DFT results

According to PBEsol + Landauer transport, Ni at the Σ19 (116)[1-10] symmetric tilt grain boundary in bcc Mo (substituting for Mo, 1.63 solute atoms per nm²) (remark: the same calculation in r2SCAN missed its lab check on pure metals' clean boundaries; may not be converged) has a specific resistance added to the clean boundary's of -0.080 fΩ m², a specific resistance of 0.740 fΩ m², a mean electron reflection probability of 48.5 % and a Landauer conductance per area of 0.6550 ×10¹⁵ S/m². At the r²SCAN + Landauer transport level, the CsCl-type NiAl Σ3 (112)[1-10] symmetric tilt boundary with interstitial B (areal solute density 1.24 atoms/nm²) (remark: this method missed its lab check on pure metals' clean boundaries; may not be converged) shows a specific resistance added to the clean boundary's of 0.101 fΩ m², a specific resistance of 0.392 fΩ m², a mean electron reflection probability of 29.1 % and a Landauer conductance per area of 0.7425 ×10¹⁵ S/m². According to PBEsol + Landauer transport, an C guest atom in an interstitial hole of the asymmetric 22° (10 -9 -1 7)/(5 -11 6 7) grain boundary of A3 (hcp) Ru (site ranked 96 of 101 by stability with a machine-learned interatomic potential (1 = most stable), 0.84 solute atoms/nm²) (remark: the same calculation in r2SCAN missed its lab check on pure metals' clean boundaries) has a specific resistance added to the clean boundary's of 0.054 fΩ m², a specific resistance of 0.722 fΩ m², a mean electron reflection probability (incident from the (10 -9 -1 7) grain) of 52.7 %, a mean electron reflection probability (incident from the (5 -11 6 7) grain) of 53.9 % and a Landauer conductance per area of 0.7382 ×10¹⁵ S/m². At the r²SCAN + Landauer transport level, Ti solute at the fcc Cu Σ3 (111)[1-10] STGB (coherent twin) (substituted for Cu, areal solute concentration 3.01 atoms/nm²) (remark: this method missed its lab check on pure metals' clean boundaries; the solute hardly binds there; the solute's site lies off the boundary plane; may not be converged) shows a specific resistance added to the clean boundary's of 0.496 fΩ m², a specific resistance of 0.521 fΩ m², a mean electron reflection probability of 36.8 % and a Landauer conductance per area of 0.7056 ×10¹⁵ S/m².